First-principles data

DFT-PBEsol gives Rb2K4SbBi (P-6m2) a formation energy of -0.37 eV per atom.
DFT-r2SCAN gives the BSi2As(110) surface (I-42d) (5.4 Å thick layer) a surface energy σ of 1.64 J m⁻².